DFT results

Within r2SCAN+rVV10, the reaction 1/2 O2(g) → O(surface) on RuAl(110) slab, initially bare, with O surface coverage of 8.0 atoms per square nanometre (1.00 nm² cell) (remark: this method missed its lab check; a rebuilt layer, which a real surface needn't reach; r2SCAN+rVV10's magnetism here may be an artefact) is found to have a cumulative average reaction energy up to this coverage, starting from zero of -3.75 eV and a ΔE$_{r}$ averaged over the coverage interval starting at 4.0 nm⁻² and ending at this coverage of -4.21 eV. Within RPBE//r2SCAN+rVV10, the reaction N(g) → N(surface) on clean Ru(0001) surface after uptake of 4.0 N atoms/nm² (0.76 nm² cell) (remark: r2SCAN+rVV10 missed its lab check) is found to have a cumulative average reaction energy up to this coverage, starting from zero of -5.69 eV.